{"compound": "hydroxylated α-cristobalite SiO₂(101) with 4.9 single silanols per nm²", "system": "reaction O-Si(nPr)Cl2* + H → O-Si(nPr)Cl* + HCl (ligand's removal by a hydrogen atom; following O-H* + Si(nPr)Cl3 → O-Si(nPr)Cl2* + HCl; the grafted Si is bonded to one O of the surface), surface cell area 1.63 nm²", "method": "rev-vdW-DF2//r2SCAN+rVV10", "remark": "not checked against measurements", "energy of adsorption before reaction, with negative values for bound states [eV]": -0.04, "reaction energy from separated reactants to separated products [eV]": 0.20, "E_rxn with the gaseous product still adsorbed, relative to the separated reactants [eV]": -0.10, "desorption energy E_des (gaseous product) [eV]": 0.30}
{"compound": "silicon (100) surface in the 2×1 reconstruction with one chlorine atom at each end of every dimer", "system": "etch step (*Si)2(*SiCl)SiCl + Br2(g) → (*Si)2SiBrCl + *SiBrCl (Br2 breaking the Si-Si dimer bond), 1.18 nm² supercell", "method": "HSE06-D3(BJ)//r2SCAN+rVV10", "remark": "not checked against measurements", "energy change on adsorption of the intact reactant (negative if bound) [eV]": -0.26}